Computed values

Compound, Space group, System, Method, Remark, Result, experimental value
Zr3Pt6Fe2Co, C2/m, -, GGA-PBEsol, -, density of electronic states g(E) within roughly 0.4 eV on either side of the Fermi level 0.614 states/eV per atom; spin polarization near EF -76.63 %; isotropic shear modulus μ (Hill approximation) 114.7 GPa; modulus of elasticity (Hill average) 293.9 GPa; highest spin moment of any atom 2.144 μB; VRH Poisson's ratio 0.281, -
LiCo2Si, Fm-3m, -, r²SCAN, without LO-TO splitting, maximum zone-center phonon frequency (no LO-TO splitting) 554 cm^-1, -
Ti6SnSb2, P-62m, -, r²SCAN-L, "doubtful: the average over energy may be far from the value at the Fermi level itself, and can even change the other way", density of electronic states g(E) within roughly 0.2 eV on either side of the Fermi level 0.680 states/eV per atom, -
InScSe2, R-3m, -, SOGGA, -, average volume per atom 23.8 Å^3/atom, -
AsBaHHg, P4/nmm, -1% biaxial strain parallel to (001), GGA-PBEsol, -, density of electronic states g(E) within roughly 0.2 eV on either side of the Fermi level 0.115 states/eV per atom; strain energy Es 0.394 meV atom⁻¹; mean in-plane normal stress in the tension-positive convention -0.407 GPa, -
AlNbO4, F-43m, -, PBE0-1/3, -, calculated energy gap 8.12 eV, -
BiS2, P-1, fixed BiSe2 cell, rVV10, -, lowest zone-center optical phonon frequency (negative if imaginary) 29.27 cm^-1, -
AsN3Nb3Ta, Pmm2, -, HSE, -, average volume per atom 12.3 Å^3/atom, -
HfMnN2, P3m1, -, r²SCAN, "doubtful: a missing or small moment may come from starting with too little spin, or none", average volume per atom 10.9 Å^3/atom, -
Ag2CdS2Se2Sn, Pm, -, r²SCAN, -, crystal density 5.262 g/cm3; average nearest-neighbor distance 2.497 Å; lattice constant a 6.988 Å; lattice parameter b 4.077 Å; cell parameter along the c axis 7.409 Å; angle β between the conventional lattice vectors a and c 90.53 degrees, -
AuCu5Sn2, I4/mmm, -, r²SCAN, -, crystal density 10.43 g/cm3; average nearest-neighbor distance 2.744 Å; lattice constant a 5.631 Å; cell parameter along the c axis 7.552 Å; avg. NN distance at the Sn site (12 neighbors) 2.768 Å, -
chalcopyrite AgAlTe2, -, under 4 GPa pressure, HSE, -, calculated energy gap 2.38 eV, "AgAlTe2 (chalcopyrite, I-42d) at ambient pressure: band gap = 2.27 eV (300 K)"